Y2Ni2In [P4/mbm], r2SCAN structure by DFT-HSE06 → product ρλ of resistivity and mean free path (constant mean free path, along a) 23.0 ×10⁻¹⁶ Ω m², product ρλ of resistivity and mean free path (constant mean free path, along c) 14.0 ×10⁻¹⁶ Ω m², product ρλ of resistivity and mean free path (constant mean free path, from the conductivity's mean over directions) 18.9 ×10⁻¹⁶ Ω m²
B1 ZrN, structure optimized with r2SCAN by DFT-r2SCAN → product ρλ of resistivity and mean free path (constant mean free path) 6.69 ×10⁻¹⁶ Ω m²
PtCu3 [Pm-3m], structure optimized with r2SCAN by r2SCAN + spin-orbit coupling → product ρλ of resistivity and mean free path (constant mean free path) 8.90 ×10⁻¹⁶ Ω m²
Na3AgIn2 [Fd-3m], structure optimized with r2SCAN by LAK → product ρλ of resistivity and mean free path (constant mean free path) 31.1 ×10⁻¹⁶ Ω m²
LaAuAl3 [I4mm], r2SCAN structure by r2SCAN + spin-orbit coupling → product ρλ of resistivity and mean free path (constant mean free path, along a) 22.9 ×10⁻¹⁶ Ω m², product ρλ of resistivity and mean free path (constant mean free path, along c) 23.6 ×10⁻¹⁶ Ω m², product ρλ of resistivity and mean free path (constant mean free path, from the conductivity's mean over directions) 23.1 ×10⁻¹⁶ Ω m²
C14 Laves phase KAg2, structure optimized with r2SCAN by DFT-PBEsol → product ρλ of resistivity and mean free path (constant mean free path, along a) 19.5 ×10⁻¹⁶ Ω m², product ρλ of resistivity and mean free path (constant mean free path, along c) 21.9 ×10⁻¹⁶ Ω m², product ρλ of resistivity and mean free path (constant mean free path, from the conductivity's mean over directions) 20.3 ×10⁻¹⁶ Ω m²
Li2AuGa [F-43m], structure optimized with r2SCAN by DFT-r2SCAN → product ρλ of resistivity and mean free path (constant mean free path) 8.97 ×10⁻¹⁶ Ω m²
BaAl2Ge2 [I4/mmm], structure optimized with r2SCAN by LAK → product ρλ of resistivity and mean free path (constant mean free path, along a) 52.0 ×10⁻¹⁶ Ω m², product ρλ of resistivity and mean free path (constant mean free path, along c) 59.9 ×10⁻¹⁶ Ω m², product ρλ of resistivity and mean free path (constant mean free path, from the conductivity's mean over directions) 54.4 ×10⁻¹⁶ Ω m²
LaCuAl3 [I4mm], structure optimized with r2SCAN by DFT-r2SCAN → product ρλ of resistivity and mean free path (constant mean free path, along a) 18.8 ×10⁻¹⁶ Ω m², product ρλ of resistivity and mean free path (constant mean free path, along c) 23.5 ×10⁻¹⁶ Ω m², product ρλ of resistivity and mean free path (constant mean free path, from the conductivity's mean over directions) 20.2 ×10⁻¹⁶ Ω m²
CaGaN [P4/nmm], r2SCAN structure by DFT-PBEsol → product ρλ of resistivity and mean free path (constant mean free path, along a) 18.9 ×10⁻¹⁶ Ω m², product ρλ of resistivity and mean free path (constant mean free path, along c) 73.1 ×10⁻¹⁶ Ω m², product ρλ of resistivity and mean free path (constant mean free path, from the conductivity's mean over directions) 25.2 ×10⁻¹⁶ Ω m²
δ-Ni5Ga3, cell chosen so that a < b by TASK (remark: not checked against measurements) → product ρλ of resistivity and mean free path (constant mean free path, along a) 11.1 ×10⁻¹⁶ Ω m², product ρλ of resistivity and mean free path (constant mean free path, along b) 16.0 ×10⁻¹⁶ Ω m², product ρλ of resistivity and mean free path (constant mean free path, along c) 12.5 ×10⁻¹⁶ Ω m², product ρλ of resistivity and mean free path (constant mean free path, averaged over directions) 12.9 ×10⁻¹⁶ Ω m²
antiperovskite Y3InC, structure optimized with r2SCAN by LAK (remark: its Fermi surface is small, so slight doping could change this greatly) → product ρλ of resistivity and mean free path (constant mean free path) 221 ×10⁻¹⁶ Ω m²
IrGe [Pnma], r2SCAN-optimized geometry with lattice parameters b < a < c by DFT-r2SCAN → product ρλ of resistivity and mean free path (constant mean free path, along a) 17.8 ×10⁻¹⁶ Ω m², product ρλ of resistivity and mean free path (constant mean free path, along b) 7.84 ×10⁻¹⁶ Ω m², product ρλ of resistivity and mean free path (constant mean free path, along c) 11.6 ×10⁻¹⁶ Ω m², product ρλ of resistivity and mean free path (constant mean free path, from the conductivity's mean over directions) 11.1 ×10⁻¹⁶ Ω m²
tetragonal Mo2B [I4/mcm], r2SCAN structure by r2SCAN + spin-orbit coupling (remark: the lattice has imaginary phonons at 295 K in one or more functionals) → product ρλ of resistivity and mean free path (constant mean free path, along a) 8.93 ×10⁻¹⁶ Ω m², product ρλ of resistivity and mean free path (constant mean free path, along c) 6.76 ×10⁻¹⁶ Ω m², product ρλ of resistivity and mean free path (constant mean free path, from the conductivity's mean over directions) 8.06 ×10⁻¹⁶ Ω m²
LiPtIn2 [Fm-3m], structure optimized with r2SCAN by DFT-HSE06 → product ρλ of resistivity and mean free path (constant mean free path) 12.0 ×10⁻¹⁶ Ω m²
CuNbTe2 [P21/m], r2SCAN structure, axes b < a < c by r2SCAN + spin-orbit coupling → product ρλ of resistivity and mean free path (constant mean free path, from the conductivity's mean over directions) 44.5 ×10⁻¹⁶ Ω m²